Computed values

Formula & Space group & Case & Method & Remark & Result \\
\hline
monoclinic hafnium oxide & - & pair made of Hf-site Nb and a F interstitial, charge +1, spin 1/2, about C1 symmetry, nucleus: O with 1 F at 2.09 Å, 3 Hf at 2.18 to 2.23 Å and 1 O at 2.23 Å, with the most spin & r2SCAN on HSE06 geometries & in a test radical the isotropic part was over 25% off the all-electron value & ¹⁷O hyperfine coupling (A_xx + A_yy + A_zz)/3 -105 MHz; electron–nuclear dipolar coupling constant T for ¹⁷O (A∥ = A_iso + 2T) -110 MHz \\
baddeleyite (zirconia) & - & pair made of Zr-site Sc and an O vacancy defect, charge 0, spin 1/2, on the O site with 3 Zr at a mean 2.09 Å, about C1 symmetry, nucleus: O with 2 Zr at 2.03 to 2.06 Å and 1 Sc at 2.13 Å, 3.62 Å from the atom with the most spin & r2SCAN on HSE06 geometries & in a test radical the isotropic part was over 25% off the all-electron value & ¹⁷O hyperfine coupling (A_xx + A_yy + A_zz)/3 -10.3 MHz; electron–nuclear dipolar coupling constant T for ¹⁷O (A∥ = A_iso + 2T) -2.51 MHz \\
α-alumina & R-3c & Ag interstitial, charge 0, spin 1/2, about C3 symmetry, nucleus: O with 4 Al at 1.80 to 2.00 Å, 4.42 Å from the atom with the most spin, mean of 3 alike & r2SCAN on HSE06 geometries & this charge is never the stable one; in a test radical the isotropic part was over 25% off the all-electron value & ¹⁷O hyperfine coupling (A_xx + A_yy + A_zz)/3 -10.4 MHz; electron–nuclear dipolar coupling constant T for ¹⁷O (A∥ = A_iso + 2T) -0.68 MHz \\
HfZrO4 & Pc & N on O's site next to Sc on Hf's site, polar orthorhombic phase, Hf and Zr in alternate (001) planes, charge +1, spin 1/2, on the O site with 2 Hf and 1 Zr at a mean 2.11 Å, about C1 symmetry, nucleus: O with 2 Zr at 2.04 to 2.15 Å and 1 Hf at 2.09 Å, 2.58 Å from the atom with the most spin & r2SCAN on HSE06 geometries & in a test radical the isotropic part was over 25% off the all-electron value & ¹⁷O hyperfine coupling (A_xx + A_yy + A_zz)/3 -11.0 MHz; electron–nuclear dipolar coupling constant T for ¹⁷O (A∥ = A_iso + 2T) -5.62 MHz \\
β-gallium oxide & - & pair made of Ga-site Li and Ga-site Zn, charge 0, spin 1/2, on the Ga site with 4 O at a mean 1.84 Å and the Ga site with 4 O at a mean 1.84 Å, about C1 symmetry, nucleus: O with 2 Ga at 1.85 to 1.96 Å and 1 Zn at 1.94 Å, 2.28 Å from the atom with the most spin & PBEsol on HSE06 geometries & - & ¹⁷O hyperfine coupling (A_xx + A_yy + A_zz)/3 -58.0 MHz; electron–nuclear dipolar coupling constant T for ¹⁷O (A∥ = A_iso + 2T) -54.7 MHz; nuclear quadrupole coupling constant of ¹⁷O 1.98 MHz; atomic spin population (Voronoi partitioning) 0.344 electrons \\
A-lanthanum oxide & - & La-site Co, charge +2, spin 3, about Cs symmetry, nucleus: O with 1 Co at 1.79 Å and 3 La at 2.60 to 2.77 Å, 1.79 Å from the atom with the most spin, mean of 2 alike & r2SCAN on HSE06 geometries & a lower, rearranged state exists; in a test radical the isotropic part was over 25% off the all-electron value & ¹⁷O hyperfine coupling (A_xx + A_yy + A_zz)/3 -15.6 MHz; electron–nuclear dipolar coupling constant T for ¹⁷O (A∥ = A_iso + 2T) 1.93 MHz \\